Simulation summary

Within DD-PBE0 on HSE06 geometries, a substitutional C impurity at the O site next to a substitutional C impurity at the O site (C<sub>O</sub>–C<sub>O</sub>) in hafnium zirconate (Pc) (polar orthorhombic phase, Hf and Zr in alternate (001) planes, charge -1, spin 1/2, on the O site with 2 Hf and 2 Zr at a mean 2.19 Å and the O site with 2 Hf and 2 Zr at a mean 2.19 Å, about C1 symmetry, nucleus: C with 1 C at 1.46 Å, 2 Zr at 2.19 to 2.21 Å and 2 Hf at 2.33 to 2.56 Å, part of the defect and with the most spin) (remark: this charge is never the stable one) is found to have an isotropic ¹³C hyperfine coupling a of 24.6 MHz, an axial ¹³C hyperfine coupling b (A∥ = a + 2b) of 35.8 MHz and a net spin on the atom (in its Voronoi cell) of 0.395 electrons.
Within r²SCAN with half a core hole, an O atom (neighbours Ga at 1.89 Å (which has 5 O), In at 2.06 Å (5 O), In at 2.13 Å (5 O)) in amorphous In-Ga mixed oxide with a molar In-to-Ga ratio of 1:2 (defect-free, quenched sample 5, 1 eV broadening, energy scale calibrated to ZnO's measured peak) (remark: such values missed their lab check; a learned potential made the glass) is found to have an onset of the O K-edge absorption (where the cross-section reaches 0.25 Mb) of 531.83 eV, a centroid of the O K-edge absorption (over 528 to 548 eV) of 538.63 eV, a peak energy of the O K-edge absorption (1st of 2 peaks) of 536.2 eV and a peak energy of the O K-edge absorption (2nd of 2 peaks) of 538.7 eV.
wurtzite Zn<sub>0.67</sub>Mg<sub>0.33</sub>O with Li on 4.17% of the cation sites and compensating vacancies on 2.08% of the O sites (stress-free, one quasi-random Zn30Mg16Li2O47 cell, lowest unconstrained path found for polarization reversal in 48 formula units) was studied in HSE06 on r²SCAN+rVV10 geometries (remark: not checked against measurements; its saddle is one of uniform reversal), where its switching barrier equals 54.4 meV per formula unit.
A substitutional B impurity at the Mg site next to a substitutional F impurity at the O site (B<sub>Mg</sub>–F<sub>O</sub>) in B1 magnesium monoxide (charge +1, spin 1/2, about Cs symmetry) was studied in r²SCAN on HSE06 geometries, where its net spin on all the B atoms equals 0.64 electrons, its net spin on all the F atoms equals 0.04 electrons, its net spin on all the Mg atoms equals 0.06 electrons and its net spin on all the O atoms equals 0.26 electrons.
The reaction Al* + 3 F* + 2 Hdmae(g) → Al vacancy + AlF(dmae)2(g) + 2 HF(g) (dmae = 2-dimethylaminoethoxide) at a top Al atom (originally bonded to 5 F) on α-AlF3(01-12) at its fivefold site (1.92 nm² cell) was studied in ωB97M-V//r²SCAN+rVV10 (remark: r2SCAN+rVV10 missed its lab check on which materials etch), where its overall reaction energy per atom removed equals 4.37 eV.
Within HSE06 + a hydrogenic model with r²SCAN's band mass, Li at an interstitial site (Li<sub>i</sub>) in zincblende indium monoantimonide (remark: an unsure finite-size correction; a lower state may be missing; spin-orbit coupling matters here, and is left out; this method missed its lab check) is found to have a transition level above valence band (+1/0) of 0.36 eV and a transition level below conduction band (+1/0) of 0.00 eV.
Within r²SCAN ΔSCF on r²SCAN+rVV10 geometries, a C atom (in C6H18HfN3; bonded to 3 H and N; C-N 1.44 Å) of the adsorbed product of the step Hf(NMe2)4 → Hf(NMe2)3* + NMe2* on pristine Ru(0001) (coverage 0.99 per nm²) (remark: not checked against measurements; the product may have lower forms) is found to have an initial-state part of the C 1s shift (relative to C bonded to 3 H and N in gaseous Hf(NMe2)4, a mean over 8 such atoms, after adding the adsorbate-free surface's work function) of 1.53 eV.
Mg-Ti codoped zincblende Al<sub>0.75</sub>Sc<sub>0.25</sub>N with 8.33% and 8.33% of the cations replaced, respectively (stress-free, one quasi-random Al28Sc12Ti4Mg4N48 cell) was studied in DFT (LDA) (remark: not checked against measurements), where its lattice constant a equals 4.500 Å.
an extra Ni atom in amorphous In2O3 (charge +3, mean over cells) was studied in DD-PBE0 on r²SCAN geometries (remark: not checked against measurements; a learned potential made the glass; a lower path may be missing), where its barrier to migrate 10 Å from its lowest site equals 2.86 eV.
Within DFT-HSE06, a substitutional Zr impurity at the Ga site (Zr<sub>Ga</sub>) in ZB gallium monoarsenide (charge 0, spin 1/2, about D2 symmetry, nucleus: Ga with 4 As at 2.44 to 2.45 Å, 8.04 Å from the atom with the most spin, mean of 4 alike) is found to have a net spin on the atom (in its Voronoi cell) of 0.001 electrons.
A substitutional Cl impurity at the C site next to a substitutional vanadium impurity at the Si site in 4H-carborundum (P6<sub>3</sub>mc) (4H polytype, charge +3, spin 1/2, on the quasi-cubic site of C and the quasi-cubic site of Si, about Cs symmetry, nucleus: V with 4 C at 1.88 to 2.22 Å, 1 Cl at 2.47 Å and 3 Si at 2.57 to 2.62 Å, part of the defect and with the most spin) was studied in r²SCAN on HSE06 geometries (remark: not checked against measurements), where its quadrupole coupling eQVzz/h of ⁵¹V equals -8.49 MHz.
Within DFT-HSE06, Cl-doped amorphous In-Ga-O (one Cl_O, In:Ga = 3:1) (remark: a learned potential made the glass; not checked against measurements; the sites that gave a value needn't be typical; some of the neutral vacancies are shallow in r2SCAN, and may ionise in a larger cell) is found to have a standard deviation over sites of the Fermi level, counted upwards from the conduction band minimum, at which the ion takes two electrons and parts into a neutral O vacancy and a distant ion (charge +1) of 0.25 eV.
The reaction Ga(C2H5)3(g) + NH2* → NH(Ga(C2H5)2)* + C2H6(g) (exchange with a surface group; the two bonds swap partners) at a surface Al atom on (0001) surface of AlN, hydrogen-terminated away from the reaction site (H on three top atoms in four, a neighbouring Al bears H, 1.00 nm² cell) was studied in r²SCAN+rVV10 (remark: the surface rearranged as it relaxed), where its zero-point correction to the reaction energy (from the separated reactants to the separated products) equals -0.07 eV.
Within DFT-HSE06, Br on N's site in GaAl7N8 (Cm) (an ordered alloy, on the 4b site with 3 Al + 1 Ga neighbours at a mean 1.90 Å, with the pure elements as reservoirs) (remark: not checked against measurements) is found to have a formation energy with Fermi level at valence band top (charge +1) of 3.86 eV.
Within HISS, B at an interstitial site (B<sub>i</sub>) in α-quartz silicon(IV) oxide (P3<sub>2</sub>21) (net spin 0 μB at charge -1 and 1 μB at charge -2, in a metastable form at charge -2) is found to have a mass-weighted displacement ΔQ between the charge states (-1/-2) of 3.46 amu^½ Å and a largest displacement of an atom between the charge states (-1/-2) of 0.46 Å.
Within DFT-r2SCAN, a substitutional S impurity at the N site next to the N vacancy (S<sub>N</sub>–V<sub>N</sub>) in wurtzite gallium mononitride (charge +1, C1 symmetry, local vibrational mode: the highest of 3, in a phonon gap) is found to have a share of the mode's kinetic energy (on the defect's S) of 0.77, a share of the mode's kinetic energy (on a Ga 2.26 Å from the defect's S) of 0.10, a share of the mode's kinetic energy (on a Ga 2.25 Å from the defect's S) of 0.08 and an angle of the motion from the c axis (for the defect's S) of 28 degrees.
InAlP2 (P-4m2) with C on 3.12% of the P sites (6.8×10²⁰ cm⁻³) (ordered alloy, periodic array of neutral dopants, at the undoped r2SCAN lattice, no spin-orbit coupling) was studied in TASK on r²SCAN geometries (remark: not checked against measurements), where its number of free holes per dopant equals 1.
an intact N<sub>2</sub> molecule in the interstitial space of amorphous In–Ga–Zn oxide (In/Ga/Zn = 2/2/1) (at a site beside a void where it rests at charge 0 as an N2 molecule, with N bonded to no metal, and N bonded to no metal, Fermi level at the conduction band minimum, against N2 gas) was studied in HSE06 (relaxed in HSE06) (remark: a learned potential made the glass; not checked against measurements; without dispersion; one site in one model; includes a lasting rearrangement of the glass), where its formation energy (charge 0) equals 1.24 eV.
Re on Al's site in AuAl2 (Fm-3m) was studied in RPBE on r²SCAN geometries (remark: not checked against measurements; a moment differs between the k-meshes), where its solution energy (against bulk Re and bulk Al) equals 3.30 eV.
Within r²SCAN molecular dynamics, the recoil ejection of F from the surface of rearranged form of fluorinated wurtzite ZnO(10-10), with F (kick 25° from the outward normal at a random open azimuth to the F atom, which has 2 F-Zn bonds to the surface and is outermost, 1.34 nm² cell at 0 K, one trajectory after a recoil of 6.659 eV) is found to have a greatest force pulling the F back of 2.98 eV/Å, a rise of the F at the greatest force of 0.80 Å, an angle of its flight from the normal (as the F comes clear) of 45 degrees, a kinetic energy of its lateral motion (as the F comes clear) of 0.70 eV, a kinetic energy of the slab (as the F comes clear) of 0.40 eV and a largest displacement in the slab (as the F comes clear) of 0.63 Å.
Within RPBE on r²SCAN+rVV10 geometries, single Pb atom on free-standing monolayer 1H-MoSe<sub>2</sub> with one Se of the top layer substituted by O (remark: not checked against measurements; assumes that the spin changes freely) is found to have a barrier to pass through the sheet from where it lands (from above) of 5.25 eV and a barrier to pass through the sheet from where it lands (from below) of 5.17 eV.
Within ωB97M-V//ωB97X-D3(BJ), gaseous Ni(SiCl3)Cp (remark: a ground state's spin is unsure) is found to have an energy of the singlet relative to the triplet of 0.3 kJ/mol.
A substitutional vanadium impurity at the B site in Al<sub>7</sub>BN<sub>8</sub> (Cm) (an ordered alloy, with the pure elements as reservoirs) was studied in DFT-HSE06 (remark: a hybrid suits this metal reservoir poorly; not checked against measurements), where its formation energy with Fermi level in mid gap equals -1.71 eV, its most stable charge with Fermi level in mid gap equals 0.00 e, its formation energy with Fermi level at valence band top (charge +2) equals -4.65 eV, its formation energy with Fermi level at valence band top (charge +1) equals -3.59 eV, its formation energy with Fermi level at valence band top (charge 0) equals -1.71 eV and its formation energy with Fermi level at valence band top (charge -1) equals 2.29 eV.
A gain peak (mostly the Si-H stretch of SiH3 bonded to Si; the higher in wavenumber of 2 such) in the infrared difference spectrum (after less before, reacting groups only, field normal to the surface, 20 cm-1 line width) of the step Si2H6(g) → Si2H5* + H* (at the two atoms of one dimer (bare Si and bare Si)) on 2×1 reconstruction of clean Si<sub>0.5</sub>Ge<sub>0.5</sub>(001) (2.5 nm² cell) was studied in r²SCAN+rVV10 (remark: the product may have lower forms), where its harmonic wavenumber equals 2221 cm-1.
Within DFT-PBEsol, Cl replacing Co at the Σ = 3 (112)[1-10] symmetrical tilt grain boundary in C1 (fluorite) CoSi<sub>2</sub> (0.96 solute atoms per nm²) (remark: not checked against measurements) is found to have a segregation energy from the same sort of site in bulk CoSi2 (negative if bound) (most stable site) of -0.46 eV.
Within transition-state theory on rev-vdW-DF2//r²SCAN+rVV10, the reaction O-H* + VCl4 → O-VCl3* + HCl (first ligand exchange) on hydroxylated α-Al2O3(0001), with 15.3 bridging OH per nm² (1.37 nm² cell) (remark: r2SCAN+rVV10 missed its lab check on barriers; other bonds change too) is found to have a log10 of the rate of crossing the barrier in s⁻¹ (from the gas at 1 Torr, per free site, 400 °C) of 3.3, a log10 of the rate constant of crossing the barrier in s⁻¹ (from the adsorbed state, 100 °C) of -2.0, a log10 of the rate constant of crossing the barrier in s⁻¹ (from the adsorbed state, 200 °C) of 1.1, a log10 of the rate constant of crossing the barrier in s⁻¹ (from the adsorbed state, 300 °C) of 3.2 and a log10 of the rate constant of crossing the barrier in s⁻¹ (from the adsorbed state, 400 °C) of 4.7.
Within PBEsol on HSE06 geometries, a substitutional P impurity at the O site (P<sub>O</sub>) in bixbyite diindium trioxide (charge +2, spin 1/2, about C1 symmetry, nucleus: P with 1 O at 1.61 Å and 3 In at 2.36 to 2.74 Å, part of the defect and with the most spin) (remark: this charge is never the stable one; the isotropic part lacks core polarization; in a test radical the isotropic part was over 25% off the all-electron value) is found to have an isotropic ³¹P hyperfine coupling a of 101 MHz and an axial ³¹P hyperfine coupling b (A∥ = a + 2b) of 196 MHz.
The reaction Al-O + H2O → Al-OH + H-O of one molecule with one Al-O bond in LaAlO<sub>3</sub> (amorphous) (at one 1.75 Å bond picked as typical, with the attacked Al bonded to 4 O, and the leaving O to 2 Al and 2 La at angles of 85°, 121° and 126° to the bond) was studied in PBE0-D3(BJ) on r²SCAN+rVV10 geometries (remark: not checked against measurements; a learned potential made the glass; other bonds change too; the search is unsure in glasses with a metal), where its energy of the molecule beside the bond before it reacts (relative to the free gas and the empty glass) equals 0.42 eV.
the reaction AlH(CH3)2* → AlH(CH3)* + CH3* on Al/Co-terminated CoAl(110) precovered with 14.3 Al per nm² (0.91 nm² cell) was studied in rev-vdW-DF2, where its Al-C distance in the transition state (breaking bond) equals 2.65 Å, its magnitude of the transition state's imaginary frequency (rigid slab) equals 67 cm-1 and its zero-point correction to the forward barrier equals -0.01 eV.
Na/Sc co-doped rocksalt ZnO with 8.33% Na and 8.33% Sc on the cation sites (stress-free, one quasi-random Zn40Na4Sc4O48 cell) was studied in HSE06 on r²SCAN+rVV10 geometries (remark: the same calculation in r2SCAN+rVV10 missed its lab check), where its energy relative to the wurtzite phase equals 131.4 meV per formula unit.
Within HSE06 on r²SCAN+rVV10 geometries, orthorhombic antipolar Hf<sub>0.5</sub>Zr<sub>0.5</sub>O<sub>2</sub> (space group No. 61, Pbca) containing zinc on 3.12% of its cation sites and charge-balancing oxygen vacancies on 1.56% of its O sites (clamped to the polar phase's (111) plane at -2% biaxial strain, in its own lowest orientation, one quasi-random Zr16Hf15ZnO63 cell) (remark: not checked against measurements) is found to have an energy relative to the polar Pca21 film of -14.7 meV per formula unit.
aqueous-phase Y–O bond scission by HF + H<sub>3</sub>O⁺ in the Y<sub>2</sub>O<sub>3</sub> model cluster YF<sub>2</sub>(H<sub>2</sub>O)-OY(OH)<sub>2</sub>(H<sub>2</sub>O) (3 further explicit waters, etchant at 1 mol/L, its parts already together, a path on which the metal first binds the new group) was studied in LC-ωPBE-D3(BJ)/SMD//B3LYP-D4 (remark: this method missed its lab check; the change with temperature is unreliable; the metal has fewer neighbors than in many solids, so may react far more easily than its film; the metal may hold too few waters; ωB97M-V's barriers on metals are below measured ones; forms with a further bridge, which can be much lower, were left out), where its log10 of the Eyring rate per bond in s⁻¹ (80 °C, 1 mol/L of preassociated etchant) equals 6.6.